- BaGeAs2 [I-42d]: r2SCAN+rVV10 phonon cut-off frequency ν_max 285 1/cm, highest zone-centre LO frequency 285 1/cm, average phonon frequency 136 1/cm, Debye temperature from the mean lattice vibrational frequency 260 K, max. phononic bandgap width 19 1/cm, vibrational zero-point energy 25.2 meV per atom
- NaGaCl4 [P212121]: r2SCAN+rVV10 phonon cut-off frequency ν_max 399 1/cm, highest zone-centre LO frequency 399 1/cm, average phonon frequency 167 1/cm, Debye temperature from the mean lattice vibrational frequency 320 K, max. phononic bandgap width 127 1/cm, vibrational zero-point energy 31.0 meV per atom
- KZn(CO3)F [P-6c2]: r²SCAN phonon cut-off frequency ν_max 1553 1/cm, highest zone-centre LO frequency 1553 1/cm, average phonon frequency 445 1/cm, Debye temperature from the mean lattice vibrational frequency 854 K, max. phononic bandgap width 339 1/cm, vibrational zero-point energy 82.8 meV per atom
- Li3O4Ta [P2/c]: r²SCAN phonon cut-off frequency ν_max 830 1/cm, highest zone-centre LO frequency 830 1/cm, average phonon frequency 377 1/cm, Debye temperature from the mean lattice vibrational frequency 723 K, max. phononic bandgap width 22 1/cm, vibrational zero-point energy 70.1 meV per atom
- AgInSeTe [Cc]: r2SCAN+rVV10 phonon cut-off frequency ν_max 219 1/cm, highest zone-centre LO frequency 219 1/cm, average phonon frequency 112 1/cm, Debye temperature from the mean lattice vibrational frequency 215 K, max. phononic bandgap width 8 1/cm, vibrational zero-point energy 20.9 meV per atom
- Cl9Nb3Rb2 [C2/m]: r2SCAN+rVV10 phonon cut-off frequency ν_max 359 1/cm, average phonon frequency 181 1/cm, Debye temperature from the mean lattice vibrational frequency 346 K, max. phononic bandgap width 11 1/cm, vibrational zero-point energy 33.6 meV per atom, specific heat at constant volume at 298 K 0.421 J/(g K)
- ordered TiGe0.125Si0.875 [P-1]: r²SCAN phonon cut-off frequency ν_max 465 1/cm, average phonon frequency 285 1/cm, Debye temperature from the mean lattice vibrational frequency 547 K, max. phononic bandgap width 11 1/cm, vibrational zero-point energy 53.1 meV per atom, specific heat at constant volume at 298 K 0.518 J/(g K)
- MnS3Sr2 [Pnma]: r²SCAN phonon cut-off frequency ν_max 336 1/cm, average phonon frequency 173 1/cm, Debye temperature from the mean lattice vibrational frequency 332 K, max. phononic bandgap width 11 1/cm, vibrational zero-point energy 32.2 meV per atom, specific heat at constant volume at 298 K 0.429 J/(g K)
- Cl2Cu2O6SrTe2 [P21]: r²SCAN phonon cut-off frequency ν_max 757 1/cm, highest zone-centre LO frequency 757 1/cm, average phonon frequency 288 1/cm, Debye temperature from the mean lattice vibrational frequency 553 K, max. phononic bandgap width 55 1/cm, vibrational zero-point energy 53.6 meV per atom
- Bi2MgPt2Zr [I-42d]: r²SCAN (remark: may be too low, without LO-TO splitting) phonon cut-off frequency ν_max 226 1/cm
- AlO6RuSr2 [Fm-3m]: r²SCAN phonon cut-off frequency ν_max 825 1/cm, average phonon frequency 345 1/cm, Debye temperature from the mean lattice vibrational frequency 663 K, max. phononic bandgap width 55 1/cm, vibrational zero-point energy 64.2 meV per atom, specific heat at constant volume at 298 K 0.486 J/(g K)
- CsC2AsH6Se2 [C2/c]: r²SCAN phonon cut-off frequency ν_max 3133 1/cm
- ordered BaTe0.75S0.25 [Pmmm]: r2SCAN+rVV10 phonon cut-off frequency ν_max 196 1/cm, highest zone-centre LO frequency 195 1/cm, average phonon frequency 91 1/cm, Debye temperature from the mean lattice vibrational frequency 174 K, max. phononic bandgap width 0 1/cm, vibrational zero-point energy 16.9 meV per atom
- GaO3Rb3 [C2/m]: r²SCAN phonon cut-off frequency ν_max 644 1/cm, highest zone-centre LO frequency 644 1/cm, average phonon frequency 221 1/cm, Debye temperature from the mean lattice vibrational frequency 424 K, max. phononic bandgap width 74 1/cm, vibrational zero-point energy 41.1 meV per atom
- O6Pt2Sn [C2/m]: r2SCAN+rVV10 phonon cut-off frequency ν_max 644 1/cm, highest zone-centre LO frequency 644 1/cm, average phonon frequency 410 1/cm, Debye temperature from the mean lattice vibrational frequency 787 K, max. phononic bandgap width 114 1/cm, vibrational zero-point energy 76.3 meV per atom
- Ag2Ba3S4 [C2/m]: r2SCAN+rVV10 phonon cut-off frequency ν_max 270 1/cm, highest zone-centre LO frequency 270 1/cm, average phonon frequency 132 1/cm, Debye temperature from the mean lattice vibrational frequency 254 K, max. phononic bandgap width 0 1/cm, vibrational zero-point energy 24.6 meV per atom
- LaBiCu2O2S2 [P4mm]: r²SCAN phonon cut-off frequency ν_max 532 1/cm, highest zone-centre LO frequency 532 1/cm, average phonon frequency 199 1/cm, Debye temperature from the mean lattice vibrational frequency 382 K, max. phononic bandgap width 0 1/cm, vibrational zero-point energy 37.0 meV per atom
- CaO3Ti [P21/c]: r²SCAN phonon cut-off frequency ν_max 832 1/cm, highest zone-centre LO frequency 832 1/cm, average phonon frequency 369 1/cm, Debye temperature from the mean lattice vibrational frequency 708 K, max. phononic bandgap width 37 1/cm, vibrational zero-point energy 68.6 meV per atom [expt.: CaO3Ti (Pnma): Debye temperature = 750 K (calorimetric, from low-temperature heat capacity)]
- antifluorite Li2Te [Fm-3m]: r²SCAN phonon cut-off frequency ν_max 400 1/cm, highest zone-centre LO frequency 335 1/cm, average phonon frequency 214 1/cm, Debye temperature from the mean lattice vibrational frequency 411 K, max. phononic bandgap width 117 1/cm, vibrational zero-point energy 39.8 meV per atom
- BiGeKS4 [P21/c]: r2SCAN+rVV10 phonon cut-off frequency ν_max 435 1/cm, highest zone-centre LO frequency 434 1/cm, average phonon frequency 181 1/cm, Debye temperature from the mean lattice vibrational frequency 348 K, max. phononic bandgap width 91 1/cm, vibrational zero-point energy 33.7 meV per atom
- GeO4Sr2 [Pna21]: r²SCAN phonon cut-off frequency ν_max 819 1/cm, highest zone-centre LO frequency 819 1/cm, average phonon frequency 314 1/cm, Debye temperature from the mean lattice vibrational frequency 602 K, max. phononic bandgap width 227 1/cm, vibrational zero-point energy 58.3 meV per atom
- CuFe2Rh3S8 [R3m]: r²SCAN (remark: may be too low, without LO-TO splitting) phonon cut-off frequency ν_max 409 1/cm
- pirquitasite (Ag2S4SnZn) [I-4]: r²SCAN phonon cut-off frequency ν_max 363 1/cm, highest zone-centre LO frequency 362 1/cm, average phonon frequency 178 1/cm, Debye temperature from the mean lattice vibrational frequency 341 K, max. phononic bandgap width 37 1/cm, vibrational zero-point energy 33.0 meV per atom
- Ca3Cu2O5 [Immm]: r²SCAN phonon cut-off frequency ν_max 681 1/cm, highest zone-centre LO frequency 681 1/cm, average phonon frequency 299 1/cm, Debye temperature from the mean lattice vibrational frequency 574 K, max. phononic bandgap width 0 1/cm, vibrational zero-point energy 55.7 meV per atom